{"compound": "amorphous InGaZnO4 generated with a cooling rate of 270 K/ps", "system": "In atom (bonded to 4 O; to 5 O without the defect; 2.45 Å from the defect) at an O vacancy (charge +2; the missing O was bonded to 2 In and 1 Ga; nearest metals Ga at 2.1 Å, In at 2.4 Å, In at 2.8 Å, Ga at 3.5 Å and In at 3.8 Å)", "method": "r²SCAN", "remark": "not checked against measurements; a learned potential made the glass; includes a lasting rearrangement of the glass; without the cell's charged background, about 0.2 eV higher per unit of positive charge; with the core hole its sign may differ", "initial-state In 1s binding-energy shift (relative to its element's mean in the defect-free film) [eV]": 0.93, "initial-state In 1s binding-energy shift (relative to the same atom without the defect) [eV]": 0.79}
{"compound": "4H-silicon carbide", "space_group": "P63mc, No. 186", "system": "Si(C)–v(C) pair, 4H polytype, charge +1, spin 1/2, on the quasi-cubic site of C and the quasi-cubic site of C, about C1 symmetry, nucleus: Si with 2 C at 1.89 Å and 2 Si at 2.20 to 2.56 Å, 3.2 Å from the atom with the most spin", "method": "r2SCAN on HSE06 geometries", "remark": "the isotropic part lacks core polarization", "isotropic ²⁹Si hyperfine coupling a [MHz]": -203, "axial ²⁹Si hyperfine coupling b (A∥ = a + 2b) [MHz]": -10.8}